DFT results

HSE06 predicts that a Hf$_{Nb}$ center (3-fold site) in hexagonal Nb$_{4}$GaC$_{3}$ (space group P6$_{3}$/mmc, hexagonal) (12.5% Hf substitution) has a DOS near E$_{F}$ (about ±0.4 eV) of 0.207 states/eV per atom. r²SCAN predicts that a Sb$_{In}$ center (6-fold site) in trigonal Pt$_{2}$In$_{3}$ (space group P$\bar{3}$m1, trigonal) (1 in every 18 substituted) has a DOS near E$_{F}$ (about ±0.4 eV) of 0.253 states/eV per atom.